Computed values

## AuIn2Sb2 (001) surface in P2/c, 11.4 Å film
DFT (r2SCAN) results
remark: doubtful: it includes the strain energy of another functional's geometry
surface energy per unit area: 0.27 J/m2

## γ-GaSe in R3m, sheet, 2 layers
PBE+D3(BJ) results
E_vac − E_VBM: 5.46 eV
lab value: GaSe (phase not stated): ionisation energy 5.4 eV

## SiO2 (010) surface in Pna2_1, 7.1 Å film
PBE+D3 results
CBM depth below vacuum: 4.24 eV
lab value: SiO2 (amorphous): electron affinity 0.9 eV (298 K)

## ordered Ga0.8Al0.2P0.2As0.8 in I-4m2
DFT (PBEsol) results
vt (polycrystal): 3.042 km s⁻¹
elastic Debye temperature θD: 357.7 K

## TaW in Cmmm
DFT (PBE) results
near-Fermi-level density of states (DOS, window half-width ≈ 0.2 eV): 0.766 states/eV per atom
avg. Fermi velocity vF: 6.240 10⁵ m/s

## ordered GaTe0.5Se0.5 in P-3m1, nanosheet, 1 layer
PBEsol+D3 results
remark: doubtful
E_vac − E_VBM: 5.07 eV

## orthorhombic CrAs (010) surface, 7.2 Å film
DFT (r2SCAN) results
near-Fermi-level density of states (DOS, window half-width ≈ 0.4 eV): 0.389 states/eV per atom
spin polarization P close to the Fermi level: 78.72 %
maximum spin magnetic moment on a single atom: 3.061 Bohr magnetons

## Hf2TiCN2 in P3m1, neutral Ti vacancy, 24-atom cell, from the pure elements
DFT (PBEsol) results
defect formation energy: 5.18 eV